Simulation summary

We ran r²SCAN-D4/SMD//B3LYP-D4 on the aqueous cleavage of the Nb-O bond of NbO(OH)2-ONbO(OH)2 (a cluster model of Nb2O5) by HF2⁻ (3 further explicit waters, etchant at 1 mol/L, a path on which the metal first binds the new group) (remark: this method missed its lab check; the change with temperature is unreliable; rough, as its top isn't a saddle; the metal has fewer neighbors than in many solids, so may react far more easily than its film; the metal may hold too few waters; ωB97M-V's barriers on metals are below measured ones; forms with a further bridge, which can be much lower, were left out) and found that its log10 of the Eyring rate per bond in s⁻¹ (80 °C, 1 mol/L of etchant) is 5.4. We ran r²SCAN with HSE06 band edges on the Pd interstitial in rhombohedral BaO3Ti (remark: a lower state may be missing; a charge may not be stable; such peaks were too low in GaN) and found that its emission peak if radiative (hole capture at charge +1) is 1.82 eV. We ran r²SCAN ΔSCF on a defect pair of a vacancy on the La sublattice and a Zr atom occupying a La lattice site in hexagonal La2O3 (charge -2, atom: Zr with 5 O at 2.00 to 2.17 Å, part of the defect) (remark: such values missed their lab check, which had only other elements) and found that its core-level Zr 3d binding-energy shift (relative to Zr on La's site at charge +1) is -0.59 eV, its initial-state part of the Zr 3d shift (relative to Zr on La's site at charge +1) is -0.67 eV and its final-state (screening) part of the Zr 3d shift (relative to Zr on La's site at charge +1) is 0.08 eV. We ran r²SCAN+rVV10 on zinc blende AlN with Be on 4.17% of the cation sites and Ge on 4.17% of the cation sites (stress-free, one quasi-random Al44Be2Ge2N48 cell) (remark: not checked against measurements) and found that its lattice constant a is 4.354 Å. When an ordered monolayer of the amine C8H19N (R-NH2 → RNH2*, R = octyl) on bare Ga2O3(010) in its β phase (4.37 molecules per nm², 3 per cell) is calculated with rev-vdW-DF2 (remark: not checked against measurements; the uncoated surface has a lower, rebuilt form; includes a rearrangement of the surface), the reaction energy per molecule (from the uncoated surface and the gas, negative if favourable) is -2.17 eV and the reaction energy per area (from the uncoated surface and the gas, negative if favourable) is -9.5 eV/nm². We ran LDA on the zinc-blende phase of GaN in which calcium substitution for 18.8% of the cations is compensated by vacancies on 6.25% of the nitrogen sublattice (stress-free, one quasi-random Ga39Ca9N45 cell) (remark: not checked against measurements) and found that its lattice constant a is 4.574 Å. When a Nb atom occupying a Ga lattice site in wurtzite GaN [P63mc, #186] (charge 0, spin 1, about C3v symmetry, nucleus: Nb with 4 N at 2.06 to 2.16 Å, part of the defect and with the most spin) is calculated with r²SCAN on HSE06 geometries (remark: transition-metal guests' couplings missed their lab check; much of the isotropic part may be the PAW potential's error; the PAW potential put a test molecule's isotropic part far off; the orbital term is left out, and may be large; in a test radical the isotropic part was over 25% off the all-electron value), the isotropic ⁹³Nb hyperfine coupling a is -199 MHz. When adsorbed Si2H6 on iPr-amd-precovered (1.3 nm⁻²) Co/Si-terminated CoSi(100) (1.56 nm² cell, iPr-amd: N,N'-diisopropylacetamidinate) is calculated with RPBE//rev-vdW-DF2 (remark: the same calculation in rev-vdW-DF2 missed its lab check on clean surfaces; it may split as it lands; an adsorbed state may be short-lived; the clean surface's cell may differ in width), the change in adsorption energy from the clean surface (positive if weaker) is 0.62 eV.